{"formula": "SnZrBa2O6", "sg": "Fm-3m, no. 225", "case": "under an applied pressure of 6 GPa", "xc": "PBEsol", "lattice constant a [Å]": 8.223, "density [g/cm³]": 6.936, "mean distance to the nearest neighbour [Å]": 2.222}